Simulation summary

A metal with a share of the trapped electrons at interstitial H (charge -1; with two electrons trapped on metals) in a-In-Ga-O (cation ratio In:Ga = 1:5) was studied in HSE06 ΔSCF on r2SCAN geometries (remark: not checked against measurements; a learned potential made the glass; without the cell's charged background, about 0.2 eV higher per unit of positive charge; some sites may ionize in a larger cell; most sites include a lasting rearrangement of the glass; most sites are probably less stable than at charge +1), where its In 3d core-level shift (CLS) averaged over 23 In sites and referenced to the mean In binding energy in the defect-free film equals -0.49 eV, its lowest In 3d chemical shift from the mean indium binding energy in the defect-free film (23 sites where the atom is indium) equals -0.99 eV, its In 3d core-level binding energy shift relative to the In average in the defect-free film (maximum over 23 sites where the atom is In) equals -0.10 eV, its mean In 3d core-level binding-energy shift over the 3 sites bonded to 3 O (relative to the In mean in the defect-free film) equals -0.50 eV, its mean In 3d core-level binding-energy shift over the 16 sites bonded to 4 O (relative to the In mean in the defect-free film) equals -0.52 eV and its mean In 3d core-level binding-energy shift over the 4 sites bonded to 5 O (relative to the In mean in the defect-free film) equals -0.38 eV. Ge_As at the Ga core of the 90° Shockley partial dislocation in GaAs in F-43m (Burgers vector 1/6⟨112⟩, line along ⟨110⟩, glide plane (111), core structure: glide set, with the double-period reconstruction, one defect per 16.0 Å of line) was studied in dielectric-dependent r2SCAN hybrid on r2SCAN geometries (remark: the same calculation in r2SCAN missed its lab check in Si; includes the potential of a charged line, which depends on the cell), where its defect–dislocation binding energy at midgap E_F, q = +1 at the core and q = -1 in the bulk, positive for attraction equals 0.16 eV. Within TASK, C at the Si site near the interface of nitrided SiO2 over 4H-SiC(11-20) (in 4H-SiC, 3.7 Å from interface 1, site coordinated by 4 C) (remark: one site in one model; the same calculation in HSE06 missed its lab check) is found to have an effective correlation energy U_eff at charge state 0 of 3.09 eV and an effective correlation energy U_eff at charge state -1 of 0.25 eV. An N atom (bonded to 2 C and Mo, and to Si of the surface) of intact adsorbed Mo(NtBu)2(NMe2)2 on amorphous SiO2 with 4.1 F per nm² (coverage 0.69 per nm²) was studied in HSE06 ΔSCF on r2SCAN+rVV10 geometries (remark: its lab check passed, but had no case like this; one small patch, and a learned potential made the glass; the surface is metastable, as it has a lower form), where its N 1s core ionization energy (relative to the vacuum level of the surface with no adsorbate, calibrated using one experimental peak) equals 405.05 eV.